{"compound": "Si0.5Ge0.5(001)/SiO2 interface with Si0.5Ge0.5 pseudomorphically strained to Si", "system": "Si dangling bond (backed by two Si and one Ge, a centre of the Pb family) with added F near the interface, Si0.5Ge0.5 side of interface 1, d = 0.9 Å", "method": "TASK", "remark": "one site in one model; one charge is only metastable; a lower structure may be missing; the passivant doesn't stay bonded at the defect; the defect moves or rebonds away from this site; its rebonding leaves an atom further out short of a bond; its depth differs with its charge; the same calculation in HSE06 missed its lab check", "transition level above valence band of Si0.5Ge0.5 (0/-2) [eV]": 1.59, "transition level above valence band of Si0.5Ge0.5 (-1/-2) [eV]": 0.93}